DFT results

With LAK, we obtain for α-Sr3P2O8 in R-3m (-1% uniaxial strain along [11-20]) a m<sub>e</sub>* of 0.46 m_0.
Calculations on MnWO4 in P2/c (+4.5% biaxial strain in the (100) plane, other dimensions held) with r2SCAN+rVV10 (remark: doubtful) yield a m<sub>e</sub>* of 2.81 m_0.
With r²SCAN, we obtain for In2Li2RbCs3Br12 in R3m a m<sub>e</sub>* of 0.60 m_0.
Calculations on SrGa<sub>2</sub>TiO<sub>6</sub> in R32 (lattice parameters set to SrAl<sub>2</sub>TiO<sub>6</sub> values) with LAK yield a m<sub>e</sub>* of 1.16 m_0.
With GGA-PBE, we obtain for a nanosheet of ordered Cd<sub>0.5</sub>Mg<sub>0.5</sub>Br<sub>2</sub> a m<sub>e</sub>* of 0.39 m_0.
Calculations on Ti3GeO8 in P2 with LAK yield a m<sub>e</sub>* of 1.59 m_0.
Calculations on InSc<sub>2</sub>GaN<sub>4</sub> in I-4m2 (+4.5% shear deformation between [100] and [001]) with GGA-PBE yield a m<sub>e</sub>* of 0.26 m_0.
Calculations on WMoSeTe<sub>3</sub> in P3m1 with rev-vdW-DF2 (remark: doubtful) yield a m<sub>e</sub>* of 0.88 m_0.